Calculated properties

r2SCAN with HSE06 band edges gives the Va_Ga defect in monoclinic SrGa2O4 (strontium gallate) in P2_1 (Wyckoff site 2a, (x, y, z) = (0.29, 0.33, 0.81), atomic chemical potentials minimizing the defect formation energy) a formation energy (charge -3, Fermi level at VBM) of 13.10 eV.
r2SCAN predicts that the (101) surface of KO3 in I4/mcm (ending in O over O and K2O2, from the bulk band edges) has an E_vac − E_CBM of 3.77 eV.
HSE06 predicts that a randomly mixed alloy of ZnTeS (S fraction 0.622) in F-43m has a theoretical bandgap energy of 2.17 eV.
r2SCAN+rVV10 with HSE06 band edges gives the Ag_Nb defect in cubic Ag3NbS4 in P-43m (remark: further charges may be stable) a trap level E_t − E_v (2+/1+) of 0.01 eV, a trap depth E_c − E_t (2+/1+) of 2.55 eV, a trap level E_t − E_v (1+/0) of 0.20 eV, a trap depth E_c − E_t (1+/0) of 2.36 eV, a trap level E_t − E_v (0/1-) of 0.79 eV and a trap depth E_c − E_t (0/1-) of 1.77 eV.
r2SCAN with HSE06 band edges gives the Cl_O defect in cubic Mg3ZnO4 in Pm-3m (3d (0.5, 0, 0), growth limit minimizing the defect's ΔH_f) a formation energy (E_F = E_g/2) of 2.62 eV.
r2SCAN gives interstitial H next to interstitial H in Cu2O in Pn-3m (remark: the host may rearrange around H_i–H_i(-2); the host may rearrange around H_i(-1)) a binding energy of the complex (isolated defects minus complex) for H_i′ + H_i′ → (H_i–H_i)′′ of 0.59 eV.
r2SCAN with HSE06 band edges predicts that the H_i defect in orthorhombic Ba2Nb2O7 in Cmc2_1 has an unpaired electron number in the q = +1 state of 0.00, an unpaired electron number in the q = 0 state of 1 and an unpaired electron number in the q = -1 state of 0.00.
HSE06 gives the S_Si defect in monoclinic GeSiS3 in P2_1/c (remark: further charges may be stable) a trap level E_t − E_v (2-/3-) of 2.64 eV and a trap depth E_c − E_t (2-/3-) of 0.26 eV.
r2SCAN with HSE06 band edges gives interstitial Ca in Ca5SeS4 in C2/m (in the growth that favours it most) (remark: further charges may be stable) a formation energy (E_F = E_g/2) of 2.04 eV.
r2SCAN predicts that the (010) surface of NbNi3 in Pmmn (ending in half a plane of Ni over NbNi) has a γ_surf of 2.74 J m-2.
r2SCAN with HSE06 band edges predicts that the O_As defect in tetragonal AgAl3As2Se2 in P-4m2 has an unpaired electron number in the q = +1 state of 0.00, an unpaired electron number in the q = 0 state of 1 and an unpaired electron number in the q = -1 state of 0.00.
HSE06 gives the (110) surface of CaSeO4 in Cmce (ending in O over O and CaSe, from the bulk band edges) an ionisation energy of 9.21 eV.